Compound, Space group, Case, Method, Result
Zr2Ti3Si4, "P2_1/c, monoclinic", -, hybrid DFT (HSE06), D(E) averaged from about 0.4 eV below to about 0.4 eV above E_F 0.467 states/eV per atom
FePt3Cu2 (010) surface, "Cmmm, orthorhombic", 11.7 Å film, hybrid DFT (HSE06), work function Φ 4.99 eV